Simulation summary

According to GGA-PBEsol, RuAgF6 (space group R-3, rhombohedral) ([0001] axis strained uniaxially by -1.2%) (remark: doubtful) has a mean electron mass of 1.39 electron masses.
According to r²SCAN, K2SnI6 (space group Fm-3m, cubic) has a mean electron mass of 0.22 electron masses.
At the r2SCAN+D3(BJ) level, NOFCl2 (space group P21/c) shows a mean electron mass of 1.08 electron masses.
At the rev-vdW-DF2 level, GaCl3 (space group P21/c, monoclinic) (at 8 gigapascals) shows a mean electron mass of 0.62 electron masses.
At the HSE level, Al4As3Sb (space group R3m, rhombohedral) shows a mean electron mass of 0.32 electron masses.
At the DFT-LDA level, C10H12As2O8S2 (space group P-1, triclinic) shows a mean electron mass of 1.38 electron masses.
According to HSE06+D3, C20H17N3O3 (space group P1, triclinic) (at 4 gigapascals) (remark: doubtful: two programs disagree under rVV10) has a mean electron mass of 4.19 electron masses.
At the r²SCAN level, Zn5SeTe4 (space group Cm, monoclinic) ([001] axis strained uniaxially by +2%) shows a mean electron mass of 0.11 electron masses.